Simulation summary

When Ba2ZrGeO6 (Amm2, #38) is calculated with r2SCAN+rVV10 (remark: without LO-TO splitting), the maximum zone-center phonon frequency (no LO-TO splitting) is 734 cm⁻¹.
We ran PET-MAD-S 1.6+D3(BJ) (machine-learned potential) on Zn2PBr (R3m) (remark: without LO-TO splitting) and found that its maximum zone-center phonon frequency (no LO-TO splitting) is 373 cm⁻¹.